Simulation summary

Formula & Method & Log10 of the forward rate constant in s⁻¹ (200 °C) & Log10 of the forward rate constant in s⁻¹ (300 °C) & Log10 of the forward rate constant in s⁻¹ (400 °C) & Log10 of the backward rate constant in s⁻¹ (300 °C, per site at unit coverages) & Log10 of the reaction probability per collision from the gas (300 °C) \\
\hline
AlH$_2$F_ads → AlH$_2$_ads + F_ads on aluminum-terminated NiAl(100) & harmonic transition-state theory on RPBE//rev-vdW-DF2 & 6.6 & 7.6 & 8.3 & 5.7 & 0.0 \\